Simulation summary

Calculations on a Ga atom (bonded to 3 N at 1.98 to 2.02 Å; 3.0 Å from the defect's centre; 0.6 Å into the GaN from the interface at the Ga face (0001) of GaN) at an O vacancy with added F (charge 0; spin moment 1 μB; 1.0 Å into the amorphous SiO2 from the interface at the Ga face (0001) of GaN) in a stack of SiO$_{2}$/GaN structure with polar interfaces with PBEsol ΔSCF on HSE06 geometries (remark: atoms' shifts narrowly missed their lab check; one small model of the interface) yield an initial-state part of the defect-induced Ga 2p BE shift (same atom, with vs. without the defect) of -0.60 eV and a ΔE$_{B}$^final(Ga 2p), screening term only, vs. the same atom without the defect of -0.26 eV.